We ran r2SCAN+rVV10 on amorphous TiO2-Nb2O5-Ta2O5-HfO2 (molar ratio 40:17.3:16:26.7) (remark: a learned potential made the glass) and found that its mass density ρm is 5.953 g/cm³, its tensile modulus is 98.2 GPa, its mean number of nearest neighbours around a cation is 5.74, its average bond length d_avg is 1.982 Å and its formation energy relative to the pure elements is -3.18 eV/atom.

We ran r2SCAN+rVV10 on amorphous Si52La31B17 oxide (remark: a learned potential made the glass) and found that its mass density ρm is 3.747 g/cm³, its tensile modulus is 61.7 GPa, its mean number of nearest neighbours around a cation is 4.87, its average bond length d_avg is 2.017 Å and its formation energy relative to the pure elements is -3.17 eV/atom.

When amorphous Se37Sb25Te25Ge13 is calculated with r²SCAN (remark: a learned potential made the glass), the εs is 23.8.

When amorphous Si0.6Y0.34Ti0.06O1.16N0.45 is calculated with r²SCAN (remark: a learned potential made the glass), the energy of formation (E_form) is -2.667 eV/atom.

We ran r2SCAN+rVV10 on amorphous Ge25Se75 (remark: a learned potential made the glass) and found that its mass density ρm is 4.180 g/cm³, its tensile modulus is 14.7 GPa, its mean coordination is 2.50, its average bond length d_avg is 2.375 Å and its formation energy relative to the pure elements is -0.138 eV/atom.

We ran r²SCAN on amorphous TeO2-doped TiO2 (10 mol% TeO2) (remark: a learned potential made the glass) and found that its εs is 31.3.

We ran r2SCAN+D3 on amorphous Se53.3S28.7Si18 (remark: a learned potential made the glass) and found that its energy of formation (E_form) is -0.233 eV/atom.

We ran r²SCAN on amorphous HfO2-Al2O3 (molar ratio 69.3:30.7) (remark: a learned potential made the glass) and found that its εs is 15.0.

We ran r2SCAN+rVV10 on amorphous Si70Al30 oxynitride with 35% N (remark: a learned potential made the glass) and found that its mass density ρm is 2.816 g/cm³, its tensile modulus is 147 GPa, its mean number of nearest neighbours around a cation is 4.07, its average bond length d_avg is 1.722 Å and its formation energy relative to the pure elements is -2.27 eV/atom.

When amorphous La2O3-SiO2-TiO2 (molar ratio 33.3:57.3:9.3) is calculated with r²SCAN (remark: a learned potential made the glass), the theoretical Eg including tail states is 3.95 eV.

When amorphous Sb36As25Se25Te14 is calculated with r2SCAN with HSE06's shift (remark: a learned potential made the glass), the refractive index at 1550 nm is 4.457.

We ran r2SCAN with HSE06's shift on amorphous HfO2-TiO2-WO3 (molar ratio 50:33:17) (remark: a learned potential made the glass) and found that its theoretical band gap energy by the Tauc method is 4.08 eV and its refractive index at 633 nm is 2.169.

We ran r2SCAN+rVV10 on amorphous SiO2-La2O3-TiO2-Y2O3 (molar ratio 60.2:17.5:19.3:3) (remark: a learned potential made the glass) and found that its mass density ρm is 4.036 g/cm³, its tensile modulus is 79.7 GPa, its mean number of nearest neighbours around a cation is 5.34, its average bond length d_avg is 2.085 Å and its formation energy relative to the pure elements is -3.33 eV/atom.

We ran r2SCAN+rVV10 on amorphous Si30Te70 (remark: a learned potential made the glass) and found that its mass density ρm is 4.460 g/cm³, its tensile modulus is 16.4 GPa, its mean coordination is 2.64, its average bond length d_avg is 2.562 Å and its formation energy relative to the pure elements is 0.0212 eV/atom.

When amorphous Te50Ge31Se19 is calculated with r²SCAN (remark: a learned potential made the glass), the εs is 20.3.

When amorphous Hf0.5Lu0.39Si0.11O0.72N0.72 is calculated with r2SCAN+rVV10 (remark: a learned potential made the glass), the mass density ρm is 9.176 g/cm³, the tensile modulus is 139 GPa, the mean number of nearest neighbours around a cation is 5.59, the average bond length d_avg is 2.157 Å and the formation energy relative to the pure elements is -2.63 eV/atom.